PET-OMat-S (machine-learned potential) run on YAlN2 in P3m1 finished: bulk modulus K = 129 GPa
PBEsol run on Ba4SbCl5 in Immm (remark: doubtful) finished: electron band mass = 0.43 m0